Computed values

4H-SiC(0001) surface whose top silicon atoms each carry one chemisorbed OH, Hf atom (bonded to 4 I, and to 3 O of the surface) of intact adsorbed HfI4, adsorbate coverage of 1.02 per nm²; PBEsol ΔSCF on r2SCAN+rVV10 geometries (remark: not checked against measurements; an idealized termination; less sure for a transition metal in a compound); Hf 4f7/2 chemical shift referenced to the hafnium atom bonded to 4 I in the free HfI4 molecule -1.63 eV